First-principles data

LDA gives HfSSe (#156) a calculated band gap Eg of 0.0 eV.

HSE gives Al₂GaN₂P (#119) a calculated smallest direct gap of 1.177 eV.

rVV10 gives Sn₃ZrSe₈ (#166) a volume of 27 Å3/atom.

optB88-vdW predicts that Nb₂YB₆ (#191) has a DOS near EF (about ±0.2 eV) of 0.244 states/eV per atom.